GaN in F-43m, Ti on Ga's site at the intrinsic stacking fault on (111), charge +1
functional: r2SCAN
Bader charge of Ti (on the site nearest the fault plane): 2.05 e
distance from Ti to its nearest atom (on the site nearest the fault plane): 1.923 Å
Bader charge of Ti (far from the fault): 2.04 e
distance from Ti to its nearest atom (far from the fault): 1.926 Å

amorphous MoO3 with 4.1 OH per nm² (a model of molybdenum's native oxide), MoO2Br2 adsorbed, 1.46 nm² cell
functional: transition-state theory on ωB97M-V//r2SCAN+rVV10
remark: not checked against measurements; one patch of a glass that a learned potential made
Arrhenius activation energy of molecular desorption (250 °C): 0.60 eV
log10 of the rate constant of molecular desorption in s⁻¹ (150 °C): 10.6
log10 of the rate constant of molecular desorption in s⁻¹ (250 °C): 12.0
log10 of the rate constant of molecular desorption in s⁻¹ (350 °C): 12.9

reaction MoH(Cp)* → MoH* + (Cp)* on Si-terminated tetragonal MoSi2(112)
functional: rev-vdW-DF2
remark: this method puts whole depositions too far uphill; the surface itself rearranges
reaction energy (each species adsorbed separately): 1.59 eV

periclase (MgO), Al–vacancy pair moving on the Mg sublattice, path: the lowest for long-range travel, charge -1
functional: PBEsol
remark: a rival form or path lies close; not checked against measurements
migration volume (positive if pressure raises the barrier): 6.3 Å³
slope of the migration barrier with tensile biaxial strain in the (001) plane (minimum over orientations): -101 meV/%
slope of the migration barrier with tensile biaxial strain in the (001) plane (maximum over orientations): -77 meV/%
slope of the migration barrier with tensile strain under uniaxial stress along [110] (minimum over orientations): -102 meV/%
slope of the migration barrier with tensile strain under uniaxial stress along [110] (maximum over orientations): 7 meV/%

borophosphosilicate glass with a 3:2:14 molar ratio of boron to phosphorus to silicon (model composition Si₂₈B₆P₄O₇₅), one NH3 molecule, lowest-energy site in one cell, centered 2.17 Å from the nearest atom of the pristine glass, shortest contact N–B 1.67 Å
functional: r2SCAN on r2SCAN+rVV10 geometries
remark: not checked against measurements; the glass is a bond-switching model
solution energy (from the free gas, negative if bound): -0.82 eV

Si-terminated bare CoSi₂(111) surface (outermost trilayer Si-Co-Si), Cl atom (bonded to Si and Co of the surface) of reacted WCl5 (split into Cl2W (on Co and Si), 2 × Cl (on Si) and Cl (on Co and Si)), surface coverage 0.91 nm⁻²
functional: r2SCAN+rVV10
remark: other products may be lower
bond length Cl-Si (to the surface): 2.20 Å
bond length Cl-Co (to the surface): 2.37 Å
height above the adsorbate-free surface's top heavy atom: 1.8 Å

amorphous HfO₂ film surface with an areal OH density of 6.7/nm², tricarbonyl(trimethylenemethane)ruthenium adsorbed on a full inhibitor layer of bis(dimethylamino)dimethylsilane (bound by SiMe2(NMe2)2 + H* → SiC4H12N* + C2H7N; 1.7 per nm²), less one molecule per cell,, supercell area of 1.19 nm²
functional: ωB97M-V//r2SCAN+rVV10
remark: not checked against measurements; one patch of a glass that a learned potential made
molecular adsorption energy (negative if bound): -0.97 eV

the gas-phase reaction RhCl3 + SiH4 → RhHCl2 + SiH3Cl
functional: transition-state theory on ωB97M(2)//PBE0-D3(BJ)
remark: not checked against measurements; a ground state's spin is unsure; the reactants first form a complex; the products need a change of spin; a lower saddle may have been missed; oxidative addition wasn't searched; at the collision or kT/h limit
log10 of the rate per molecule in s⁻¹ under 100 Pa of the co-reactant (300 °C): 6.8
log10 of the rate per molecule in s⁻¹ under 100 Pa of the co-reactant (400 °C): 6.8

I-loss channel forming IrI⁻ in DEA to gaseous IrI₂
functional: B2GP-PLYP-D3(BJ)//ωB97X-D3(BJ)
remark: not checked against measurements; includes a large, rough spin-orbit shift; a ground state's spin is unsure
thermochemical threshold energy at 0 K: 0.87 eV

clean Ge(001)-2x1, reaction Sb (adatom) + Ge (top layer) → Sb (top layer) + Ge (adatom) (an adatom's exchange into the top layer), surface supercell of 2.56 nm²
functional: rev-vdW-DF2//r2SCAN+rVV10
remark: not checked against measurements
reaction energy: -0.31 eV

Ca₂Pd₂In in C2/c, no. 15, crystal structure from r²SCAN, cell edges b, c, a in order of increasing length
functional: r2SCAN + Boltzmann transport with a constant relaxation time
remark: this method missed its lab check on Hall coefficients for a constant mean free path; the mean Hall coefficient's sign depends on the scattering that is assumed
ordinary weak-field Hall coefficient at 295 K (negative if electron-like) (averaged over directions): -3.44 ×10⁻¹⁰ m³/C

low-density a-InGaZnO₄ model with ρ = 5.53 g·cm⁻³, O atom (bonded to 1 In, 1 Ga and 2 Zn; 3.00 Å from the defect) at interstitial H (charge -1; as a hydroxyl; nearest metals Zn at 2.4 Å, Zn at 2.6 Å, In at 2.8 Å, Zn at 3.2 Å and In at 3.3 Å)
functional: LAK on r2SCAN geometries
remark: such values missed their lab check; a learned potential made the glass; metals trap two of the electrons, and in HSE06 such forms are almost never as stable as charge +1
quadrupole coupling C_Q of ¹⁷O: 2.33 MHz

*CH₃C(CH)N + *O → *CH₃C(C)N + *OH on Mo(321)
functional: r2SCAN+rVV10//rev-vdW-DF2
remark: the same calculation in rev-vdW-DF2 missed its lab check
activation barrier from the separately adsorbed reactants: 1.40 eV

the gas-phase dissociative ionization e⁻ + Mo(NtBu)Cl → MoCl + NtBu⁺ (rearranged) + 2 e⁻
functional: ωB97M-V//ωB97X-D3(BJ)
remark: not checked against measurements
thermochemical threshold energy at 0 K: 10.49 eV

W in Im-3m, Ru migration by the vacancy mechanism, on W's site, paired with a vacancy of W
functional: r2SCAN
Bader charge of Ru (at the transition state): -0.80 e
magnetic moment of Ru (at the transition state): 0.0 μB
relaxation volume (at the transition state): -6.9 Å³
shortest Ru-W distance (at the transition state): 2.65 Å

substitutional As at a top-layer Si site of the Si-terminated NbSi₂(101̄2) surface
functional: BEEF-vdW on rescaled rev-vdW-DF2 geometries
remark: the same calculation in rev-vdW-DF2 missed its lab check on pure metals
substitution energy (As taken from gaseous AsH3 minus 3/2 H2, Si returned to solid Si): -1.55 eV
segregation energy (from the like site 4.1 Å deep, negative if this site is favored): -1.21 eV

gaseous Rh(cod), name: (1,5-cyclooctadiene)rhodium
functional: ωB97M-V without VV10//ωB97X-D3(BJ)
dipole moment: 0.54 D

1T-HfS₂ in P3̄m1, no. 164, substitutional P on the S site (P_S)
functional: r2SCAN+rVV10
remark: this charge state isn't settled
local moment on the P atom (charge 0, in its PAW sphere): 0.28 μB

polar orthorhombic (Pca21) ZrO2 with La on 3.12% of the cation sites, Y on 3.12% of the cation sites and compensating vacancies on 1.56% of the O sites, stress-free, one quasi-random Zr30LaYO63 cell
functional: r2SCAN+rVV10
remark: not checked against measurements
Hill bulk modulus: 199 GPa
Hill shear modulus: 101 GPa

Hf single atom on pristine 1T-phase PtS₂ monolayer, free-standing, transition state for permeation through the layer
functional: r2SCAN+rVV10
distance from the sheet's mid-plane: 0.00 Å
Bader charge of Hf: 2.16 e
Hirshfeld moment of Hf: 0.00 μB
net spin moment: 0 μB
shortest Hf-S distance: 2.45 Å
shortest Hf-Pt distance: 2.55 Å

Si-doped tetragonal Hf₀.₅Zr₀.₅O₂ (P42/nmc) with 12.5% of the cation sites substituted, zero external stress, random alloy modelled by one Hf₁₄Zr₁₄Si₄O₆₄ SQS
functional: r2SCAN+rVV10
remark: the tetragonal cell is distorted, and is tetragonal only on average; the cell is held, and may deform if free
effective polar phonon frequency: 264 cm-1

Ru in Fm3̄m, no. 225, three-layer twin on (111), upper and lower faces combined
functional: r2SCAN
remark: rough
expansion normal to the fault: -0.09 Å

Si0.5Ge0.5(100), with OH on each dimer's Si and H on its Ge, on alternate sides of the row, after replacing 0.8 OH per nm² by F, reaction OH(surface) + 1/2 F2(g) → F(surface) + 1/2 O2(g) + 1/2 H2(g), 1.23 nm² cell
functional: RPBE//r2SCAN+rVV10
remark: r2SCAN+rVV10 missed its lab check on metals; one random arrangement of the alloy
mean reaction energy (from zero up to this coverage): -0.77 eV

SiO₂/4H-SiC (polar faces, model 3), C atom (bonded to 1 F at 1.43 Å and 3 Si at 1.89 Å; bonded to the added F; 0.8 Å into the 4H-SiC from the interface at the C face (000-1) of 4H-SiC) at a C dangling bond (backed by three Si) with added F (charge 0; at the interface at the C face (000-1) of 4H-SiC) in a stack
functional: HSE06
remark: one small model of the interface
intrinsic-atomic-orbital (IAO) charge of C (ground state): -0.49 e

the gas-phase dissociative electron attachment e⁻ + Rh(Me-amd)(CO) → Rh(CO) + Me-amd⁻, Me-amd: N,N'-dimethylacetamidinato
functional: r2SCAN-D4//ωB97X-D3(BJ)
remark: not checked against measurements
thermochemical threshold energy at 0 K: 1.68 eV

Pbca-phase Hf₀.₅Zr₀.₅O₂:Si (Si on 6.25% of cation sites) containing uncompensated vacancies on 3.12% of O sites, zero external stress, random alloy modelled by one Hf₁₅Zr₁₅Si₂O₆₂ SQS
functional: HSE06 on r2SCAN+rVV10 geometries
remark: not checked against measurements; the polar phase is strongly distorted
energy relative to the polar Pca21 phase: 35.4 meV per formula unit

non-crystalline In₂O₃, O atom (of a hydroxyl; neighbours In at 2.22 Å (which has 4 O), In at 2.28 Å (5 O), In at 2.47 Å (6 O); H at 0.980 Å; 0.98 Å from the defect) at an O vacancy holding two H (charge +2; as one H on metal and a hydroxyl; the missing O was bonded to 4 In; nearest metals In at 2.0 Å, In at 2.1 Å, In at 2.7 Å, In at 2.8 Å and In at 3.8 Å)
functional: r2SCAN ΔSCF
remark: a learned potential made the glass; without the cell's charged background, about 0.2 eV higher per unit of positive charge
core-level O 1s binding-energy shift (relative to its element's mean in the defect-free film): 1.77 eV

clean m-WO₃(001), etch step HF(g) → F (on 1 W) + H (on 1 O) (HF splitting its H-F bond, starting over W and O), cell area 1.08 nm²
functional: ωB97M-V//r2SCAN+rVV10
remark: not checked against measurements
adsorption energy before reaction (negative if bound): -0.73 eV
reaction energy (from the separated reactants to the product): -0.55 eV

O vacancy near the a-HfO₂/monolayer-WSe₂ interface, in a-HfO₂, 1.5 Å from interface 2, site bonded to 3 Hf, EF at the monolayer WSe₂ VBM, referenced to molecular O₂
functional: r2SCAN+rVV10
remark: one site in one model; not checked against measurements
formation energy (charge +1): 5.16 eV
formation energy (charge 0): 6.78 eV

non-crystalline In-Zn oxide of metal composition In:Zn = 1:1, O atom (of a hydroxyl; neighbours Zn at 2.01 Å (which has 4 O), In at 2.15 Å (5 O), In at 2.23 Å (7 O); H at 0.997 Å; 1.0 Å from the defect) at interstitial H (charge -1; as a hydroxyl; nearest metals Zn at 2.4 Å, Zn at 2.5 Å, In at 2.5 Å, In at 2.6 Å and In at 2.7 Å)
functional: r2SCAN ΔSCF
remark: a learned potential made the glass; it may ionize in a larger cell; metals trap two of the electrons, and in HSE06 such forms are almost never as stable as charge +1; includes a lasting rearrangement of the glass; without the cell's charged background, about 0.2 eV higher per unit of positive charge
core-level O 1s binding-energy shift (relative to its element's mean in the defect-free film): 1.23 eV

AlCl₃ adsorbed on hydroxylated hexagonal La₂O₃(0001) with 10.0 OH per nm², non-dissociative adsorption, θ = 0.83 nm⁻²
functional: RPA@PBEsol//r2SCAN+rVV10
remark: not checked against measurements; partly dissociated, with a bond stretched by over 18%; one of several forms of this termination; counts from the monomer, though the vapour can be largely dimers; the surface is metastable, as it has a lower form; a bond of the surface opens
adsorption energy (negative if bound): -3.65 eV

bare C54-TiSi2(001), surface Si atom (bonded to 4 Ti, and to Ge of the adsorbate; 0.1 Å above the adsorbate-free surface's top heavy atom) beside reacted GeH4 (split into GeH3 (on Si and Ti) and H (on Si and Ti)), coverage 0.64 per nm²
functional: r2SCAN ΔSCF on r2SCAN+rVV10 geometries
remark: its lab check passed, but had no case like this; the thin slab distorts; the surface is metastable, as it has a lower form; other products may be lower
core-level Si 2p3/2 binding energy (from the Fermi level, calibrated to one measured line): 99.31 eV
core-level Si 2p3/2 binding-energy shift (relative to the substrate's own line): 0.34 eV
initial-state part of the Si 2p3/2 shift (relative to the substrate's own line): 0.44 eV
final-state (screening) part of the Si 2p3/2 shift (relative to the substrate's own line): -0.10 eV